First-principles data

r2SCAN+DMFT at 600 K with a fixed double counting, paramagnetic gives CoPdZn<sub>2</sub> (Fm-3m) (double counting: fixed, bands: r2scan, kelvin: 600) a DMFT gap in the paramagnetic phase of 0.0 eV, a max. long-lived local moment m<sub>z</sub> (DMFT, PM phase) of 0.37 μ_B and a largest single-axis instantaneous local moment from dynamical mean-field theory of 1.33 μ_B.
r2SCAN meta-GGA gives ScRu<sub>3</sub>Au (P2/c) a V/N of 16 Å3/atom.
r2SCAN meta-GGA gives A15 Cr an enthalpy of formation of 0.4 eV/atom.
r2SCANh predicts that Li31Mg8Mn7N28 (P1) has a V/N of 10 Å3/atom.